Computed values

We ran r2SCAN on an O atom (bonded to 1 Ga and 2 Zn; 2.54 Å from the defect) at an O vacancy (charge 0; the missing O was bonded to 2 Ga and 1 Zn; nearest metals Ga at 1.4 Å, Ga at 1.6 Å, Zn at 2.2 Å, Ga at 3.3 Å and In at 3.3 Å) in reduced-density amorphous InGaZnO₄ (ρ = 5.24 g cm⁻³) (remark: not checked against measurements; a learned potential made the glass; with the core hole its sign may differ) and found that its initial-state O 1s core-level binding energy shift relative to the O average in the defect-free film is -0.06 eV and its initial-state oxygen 1s core-electron binding energy minus that of the same atom without the defect is 0.14 eV.